First-principles data

PBEsol run on RbIO3 [Pmn21, No. 31] (remark: doubtful) finished: 50th-percentile optical transition energy = 6.544 eV
r²SCAN+rVV10 run on Mo3Co [Cmmm, No. 65] finished: volume per atom = 14.1 Å3/atom
r2SCAN run on Rb2LiBi [Cmcm, No. 63] finished: electron effective mass m* = 0.14 mₑ
r2SCAN run on Ni6SnAs [P4/mmm, No. 123] finished: intrinsic resistivity at 300 K = 31.9 uOhm cm
r2SCAN run on Y3LuGaB3 [Cm] finished: ΔEf = -0.35 eV/atom
AM05 run on HfPtPdZn [I-4m2] finished: density of states N(E) averaged over approximately EF ± 0.2 eV = 0.324 states/eV per atom, Fermi velocity averaged over the Fermi surface = 2.521 10⁵ m/s
r2SCAN run on Sn3PbS2Se2 [C2/m, No. 12] (remark: doubtful: the cells may differ in a second way, such as a distortion that only some of them made, so their differences needn't come from the stated change) finished: highest zone-center phonon frequency of the computed cell = 201.0 cm^-1
HSE06 run on SrPtAs2 [P2/m, No. 10] finished: K0 = 63 GPa
MACE-MPA-0 (machine-learned potential) run on Cd2Zn2S3Se [Cmm2], +1.2% uniaxial strain along [010] finished: energy relative to the unstrained structure = 0.631 meV atom⁻¹, longitudinal stress in uniaxial tension (+) or compression (−) = 0.702 GPa
WC run on Si4Ge3Sn [Cm, No. 8] (remark: doubtful: it includes the strain energy of another functional's geometry) finished: ΔEf = 0.15 eV/atom
vdW-DF-cx run on CdZrZn2 [P4/mmm, No. 123] (remark: doubtful: it includes the strain energy of another functional's geometry) finished: ΔEf = -0.18 eV/atom
HSE06 run on Na3TaSeS3 [Cm, No. 8] finished: volume per atom = 29.4 Å3/atom
r²SCAN+SOC run on Al2Ga2PAs3 [Pmm2] finished: volume per atom = 22.2 Å3/atom
r2SCAN run on NbRuIrMo [Pmmm, No. 47] finished: density of states N(E) averaged over approximately EF ± 0.2 eV = 0.977 states/eV per atom, Fermi velocity averaged over the Fermi surface = 5.447 10⁵ m/s
PBEsol run on CdSn4S2Se3 [R3m, No. 160] finished: ΔEf = -0.30 eV/atom
PET-OMat-S (machine-learned potential) run on CsKGaCl5 [Imm2, No. 44] finished: ΔEf = -1.75 eV/atom